First-principles data

Within rev-vdW-DF2//r2SCAN+rVV10, the reaction P (second layer) + Si (top layer) → P (top layer) + Si (second layer) (direct exchange between the top two layers; the two bonded atoms swap places directly, with no adatom or vacancy to help) on clean (001) surface of silicon with 2×1 periodicity (2.36 nm² slab cell) (remark: not checked against measurements; a bare dimer is flat rather than buckled in some state; a structure isn't fully relaxed) is found to have a reaction energy ΔE of -0.37 eV.
A native O interstitial in InGaZnO4 (IGZO) (P2/m, #10) (cation-ordered cell, M = 1 μB at charge +1, M = 0 μB at charge 0) was studied in r2SCAN (remark: one charge would lose its carrier to a band; this method missed its lab check), where its (+/0) CTL above the VBM equals -0.13 eV and its (+/0) CTL below the CBM equals 1.93 eV.
the fcc Ir(111)/hcp Ti(0001)/fcc Ir(111) heterostructure with an Ti thickness of 2 atomic planes (stack listed bottom to top, 16:13:16 surface unit cells, maximum strain 1.8%, twist between close-packed rows of successive crystals 14° then 14°, leads aligned) was studied in r2SCAN (remark: an idealized interface; a layer is distorted or partly rebuilt; a lower structure may exist), where its plane-to-plane distance from the lowest titanium layer to the iridium layer directly beneath it equals 2.15 angstrom and its shortest distance from atoms of the lower Ir slab to atoms of the Ti layer equals 2.38 angstrom.
Within rev-vdW-DF2, hydrogen interstitial in the subsurface region of RuAl(100) (Al-terminated) (H coverage 9.8 atoms/nm² (7 per cell), most weakly bound atom at its most stable subsurface site within 2.15 Å of the surface, the rest staying adsorbed) is found to have a height h of H above the top atoms of the bare surface of -1.92 angstrom, a shortest H–Ru distance of 1.69 angstrom, a shortest H–Al distance of 1.84 angstrom, a nearest-neighbor H–H distance between this atom and the rest of the layer of 2.90 angstrom and a Bader charge on H of -0.51 e.